First-principles data

## reaction MoH2(EtCp)2* → MoH2(cyclo[C(CHCH3)CHCHCHCH])(EtCp)* + H* on Mo(110) precovered with 9.1 H per nm², 1.75 nm² cell
optB88-vdW//rev-vdW-DF2 results
remark: the same calculation in rev-vdW-DF2 missed its lab check on clean surfaces' barriers
transition-state level on the energy profile, with the gas-phase reactant as zero: -3.52 eV
transition-state energy relative to that on the clean surface, both referenced to the gas phase: 0.72 eV

## reaction Ru(CH2CHCHCH2)(PhEt)* → Ru(cyclo[C(CHCH3)CHCHCHCHCH])(CH2CHCHCH2)* + H* on Ru(10-11), PhEt: ethylbenzene
RPBE//rev-vdW-DF2 results
transition-state level on the energy profile, with the gas-phase reactant as zero: -1.08 eV

## Ir(CH2CHCH2)3* → Ir(CH2CHCH2)2(CH2CHCH)* + H* on Ir(211) precovered with 7.7 CO/nm², 1.82 nm² cell
r2SCAN+rVV10//rev-vdW-DF2 results
remark: the same calculation in rev-vdW-DF2 missed its lab check on clean surfaces' barriers; any barrier to entering the layer is left out
transition-state level on the energy profile, with the gas-phase reactant as zero: -2.36 eV